amorphous InGaZnO₄ with an OH coverage of 6.9 nm⁻², etch step *Ga + *OH + HF(g) + HF(g) → *Ga-F + HF(g) + H2O(g) (HF turning OH into H2O, with a second HF as the proton's relay, with its F going to Ga), simulation cell with a 1.16 nm² cross-section parallel to the surface
functional: r2SCAN+rVV10
remark: not checked against measurements; a barrierless path may exist; a higher saddle may lie on the way; one patch of a glass that a learned potential made; the saddle covers only a later part of the step; the surface is metastable, as it has a lower form
activation barrier relative to the initial state: 0.05 eV
ETS − E_separated reactants: -1.93 eV
overall barrier height with desorption, max(Ej − Ei) for state j after state i: 1.64 eV